First-principles data

TASK gives In on Hf's site near the interface of amorphous HfO2 on amorphous InGaZn4O7 (6.0 Å into the amorphous HfO2 from interface 2, at a site bonded to 6 O) (remark: one site in one model; a metastable level in HSE06; the same calculation in HSE06 missed its lab check) a (0/-1) charge transition level above the a-InGaZn4O7 VBM of 0.24 eV.